Simulation summary

Formula & System & Functional & Remark & net charge on the Ne atom by Bader partitioning [e] & Maximum displacement magnitude among the glass matrix atoms [Å] & Strain energy of the glass network [eV] \\
\hline
amorphous Y2Si2O7 & one Ne atom, at one cell's lowest site, centred 2.5 Å from the nearest atom of the undisturbed glass, closest contact Ne to O 2.59 Å, at rest & r²SCAN+rVV10 & a learned potential made the glass & -0.03 & 0.09 & 0.03 \\